Crystal & Space group & Functional & Elastic constant (C44) [GPa] & Elastic constant (C55) [GPa] & Elastic constant (C66) [GPa] & Elastic constant (C15) [GPa] & Elastic constant (C25) [GPa] & Elastic constant (C35) [GPa] \\
\hline
SrSnV2O8 & C2/c & r2SCAN meta-GGA & 40.5 & 24.7 & 40.2 & 15.0 & 7.2 & 2.9 \\